First-principles data

| Formula | Case | lab value | Theory | Minimum direct band gap Eg (G0W0 on r2SCAN) [eV] | r2SCAN-based G0W0 direct–fundamental gap difference [eV] |
|---|---|---|---|---|---|
| chalcopyrite-type ZnGeP2 | start: r²SCAN | smallest direct gap 2.34 eV (chalcopyrite, 298 K, at Gamma) | G0W0@r2SCAN | 2.09 | 0.08 |